Calculations on CuCo<sub>2</sub>(CN)<sub>3</sub> (space group Cmc2<sub>1</sub>) with r2SCAN meta-GGA (remark: the magnetic order is undecided) yield a largest atomic magnetic moment of 1.68 μB, a magnetization of 0.00 T, a magnitude of the spin polarisation of the Fermi-level density of states of 0.0 % and an energy change from FM to the most stable non-FM ordering of -1 meV per magnetic atom.